First-principles data

ωB97X-D3(BJ) predicts that gaseous PdH2⁺ (doublet, rearranged, cation of: palladium dihydride) has a shortest Pd–H interatomic distance of 1.902 Å and a H–Pd–H angle of 24 degrees.